Simulation summary

DFT (r2SCAN) gives W3MoB4 (Imm2) a W-5d N(E_F) per eV per W atom of 0.46, a Mo-4d N(E_F) per eV per Mo atom of 0.57 and a B-2p N(E_F) per eV per B atom of 0.072.

DFT (r2SCAN) gives Co6WV (P-6m2, No. 187) a V-3d N(E_F) per eV per V atom of 0.14, a W-5d N(E_F) per eV per W atom of 0.10 and a Co-3d N(E_F) per eV per Co atom of 0.27.

DFT (r2SCAN) gives ordered LaSn0.5Ge0.5 (P21/m, No. 11) a La-5d N(E_F) per eV per La atom of 1.03, a La-4f N(E_F) per eV per La atom of 0.072, a Sn-5s N(E_F) per eV per Sn atom of 0.010, a Sn-5p N(E_F) per eV per Sn atom of 0.27, a Ge-4s N(E_F) per eV per Ge atom of 0.011 and a Ge-4p N(E_F) per eV per Ge atom of 0.25.

DFT (r2SCAN) gives PtLaCa2Ba (P4/mmm, No. 123) a Ba-5d N(E_F) per eV per Ba atom of 1.14, a Ca-3d N(E_F) per eV per Ca atom of 0.38, a La-5d N(E_F) per eV per La atom of 0.80, a La-4f N(E_F) per eV per La atom of 0.098 and a Pt-5d N(E_F) per eV per Pt atom of 0.087.

DFT (r2SCAN) gives Au5Y2Si3 (Cmc21, No. 36) an Y-4d N(E_F) per eV per Y atom of 0.37, an Au-5d N(E_F) per eV per Au atom of 0.072 and a Si-3p N(E_F) per eV per Si atom of 0.25.

DFT (r2SCAN) predicts that Al2Cu3Pt4 (P-3m1, No. 164) has a Pt-5d N(E_F) per eV per Pt atom of 0.17, a Cu-3d N(E_F) per eV per Cu atom of 0.088 and an Al-3p N(E_F) per eV per Al atom of 0.22.

DFT (r2SCAN) gives ZnMnCrS4 (Imma) a Zn-3d N(E_F) per eV per Zn atom of 0.010, a Mn-3d N(E_F) per eV per Mn atom of 0.58, a Cr-3d N(E_F) per eV per Cr atom of 0.091 and a S-3p N(E_F) per eV per S atom of 0.27.

r2SCAN+rVV10 gives La5Sb4Te (Immm, No. 71) a La-5d N(E_F) per eV per La atom of 0.40, a La-4f N(E_F) per eV per La atom of 0.054, a Sb-5s N(E_F) per eV per Sb atom of 0.001, a Sb-5p N(E_F) per eV per Sb atom of 0.070, a Te-5s N(E_F) per eV per Te atom of 0.001 and a Te-5p N(E_F) per eV per Te atom of 0.037.

DFT (r2SCAN) gives IrFe5Ti6 (Immm, No. 71) a Ti-3d N(E_F) per eV per Ti atom of 0.25, a Fe-3d N(E_F) per eV per Fe atom of 0.55 and an Ir-5d N(E_F) per eV per Ir atom of 0.14.

DFT (r2SCAN) predicts that RhMoTa4 (P4/mmm, No. 123) has a Ta-5d N(E_F) per eV per Ta atom of 0.51, a Mo-4d N(E_F) per eV per Mo atom of 0.31 and a Rh-4d N(E_F) per eV per Rh atom of 0.47.

DFT (r2SCAN) gives ZnCu2PdTi (P21/m, No. 11) a Ti-3d N(E_F) per eV per Ti atom of 1.46, a Pd-4d N(E_F) per eV per Pd atom of 0.17, a Cu-3d N(E_F) per eV per Cu atom of 0.11 and a Zn-3d N(E_F) per eV per Zn atom of 0.016.

DFT (r2SCAN) predicts that Au6CuNi (I4/mmm, No. 139) has a Ni-3d N(E_F) per eV per Ni atom of 1.20, a Cu-3d N(E_F) per eV per Cu atom of 0.091 and an Au-5d N(E_F) per eV per Au atom of 0.10.

r2SCAN+rVV10 gives PtLa5Te4 (I4/mmm, No. 139) a La-5d N(E_F) per eV per La atom of 1.11, a La-4f N(E_F) per eV per La atom of 0.13, a Pt-5d N(E_F) per eV per Pt atom of 0.18, a Te-5s N(E_F) per eV per Te atom of 0.002 and a Te-5p N(E_F) per eV per Te atom of 0.056.

DFT (r2SCAN) predicts that IrCo (Cm, No. 8) has a Co-3d N(E_F) per eV per Co atom of 0.89 and an Ir-5d N(E_F) per eV per Ir atom of 0.75.

DFT (r2SCAN) gives GaRh5Ca2Ge2 (P4/mbm, No. 127) a Ca-3d N(E_F) per eV per Ca atom of 0.13, a Rh-4d N(E_F) per eV per Rh atom of 0.41, a Ga-4s N(E_F) per eV per Ga atom of 0.018, a Ga-4p N(E_F) per eV per Ga atom of 0.31, a Ge-4s N(E_F) per eV per Ge atom of 0.023 and a Ge-4p N(E_F) per eV per Ge atom of 0.18.

DFT (r2SCAN) predicts that PtIrZrMg (I-4m2, No. 119) has a Zr-4d N(E_F) per eV per Zr atom of 0.38, an Ir-5d N(E_F) per eV per Ir atom of 0.17 and a Pt-5d N(E_F) per eV per Pt atom of 0.12.

DFT (r2SCAN) gives Ga2Y (Imma, No. 74) an Y-4d N(E_F) per eV per Y atom of 0.90, a Ga-4s N(E_F) per eV per Ga atom of 0.024 and a Ga-4p N(E_F) per eV per Ga atom of 0.22.

DFT (r2SCAN) gives Mg5Pd2Zn (Pbam) a Pd-4d N(E_F) per eV per Pd atom of 0.11 and a Zn-3d N(E_F) per eV per Zn atom of 0.005.

DFT (r2SCAN) gives LaMoRuP2 (I-4m2) a La-5d N(E_F) per eV per La atom of 0.49, a La-4f N(E_F) per eV per La atom of 0.11, a Mo-4d N(E_F) per eV per Mo atom of 1.26, a Ru-4d N(E_F) per eV per Ru atom of 0.72 and a P-3p N(E_F) per eV per P atom of 0.19.

DFT (r2SCAN) predicts that YMgGa4 (P-6m2) has an Y-4d N(E_F) per eV per Y atom of 0.42, a Ga-4s N(E_F) per eV per Ga atom of 0.073 and a Ga-4p N(E_F) per eV per Ga atom of 0.17.

DFT (r2SCAN) gives OsPuB4 (Pbam, No. 55) a Pu-6d N(E_F) per eV per Pu atom of 0.12, a Pu-5f N(E_F) per eV per Pu atom of 1.24, an Os-5d N(E_F) per eV per Os atom of 0.23 and a B-2p N(E_F) per eV per B atom of 0.052.

DFT (r2SCAN) predicts that AlMo2V3 (P4/mmm, No. 123) has a V-3d N(E_F) per eV per V atom of 0.86, a Mo-4d N(E_F) per eV per Mo atom of 0.28 and an Al-3p N(E_F) per eV per Al atom of 0.13.

DFT (r2SCAN) gives Ga2Ni4V3 (P-3m1, No. 164) a V-3d N(E_F) per eV per V atom of 0.75, a Ni-3d N(E_F) per eV per Ni atom of 0.40, a Ga-4s N(E_F) per eV per Ga atom of 0.006 and a Ga-4p N(E_F) per eV per Ga atom of 0.11.

DFT (r2SCAN) predicts that La3Cu4P4 (Immm) has a La-5d N(E_F) per eV per La atom of 0.90, a La-4f N(E_F) per eV per La atom of 0.096, a Cu-3d N(E_F) per eV per Cu atom of 0.091 and a P-3p N(E_F) per eV per P atom of 0.18.